Calculated properties

We ran HISS on a 2D form of F$_2$ORe (C2/m) (1-layer) (remark: doubtful: the run may have ended in a false, metastable or unconverged electronic or spin state) and found that its average DOS within approximately ±0.2 eV of the Fermi level is 0.231 states/eV per atom.
When a (11$\bar{2}$0)-oriented CuGe$_2$La$_2$Ni surface (P$\bar{6}$m2) (6.2 Å thick layer) is calculated with r2SCAN+rVV10, the average DOS within approximately ±0.2 eV of the Fermi level is 0.805 states/eV per atom.
We ran PET-OMat-S (machine-learned potential) on Hf$_5$InRu$_4$ (P4/mmm) and found that its arithmetic mean of the Voigt and Reuss shear moduli is 65.10 GPa, its Young's modulus (Voigt–Reuss–Hill average) is 169.5 GPa, its stiffness matrix element C11 is 302.4 GPa, its stiffness matrix element C12 is 77.97 GPa, its stiffness matrix element C13 is 98.62 GPa and its stiffness matrix element C33 is 168.7 GPa.
When a (11$\bar{2}$0)-oriented CHf$_2$Pb MAX phase surface (6.7 Å thick layer) is calculated with DFT-HSE06 (remark: doubtful: the k-mesh, or the interpolation on it, may be too coarse), the average DOS within approximately ±0.2 eV of the Fermi level is 0.362 states/eV per atom.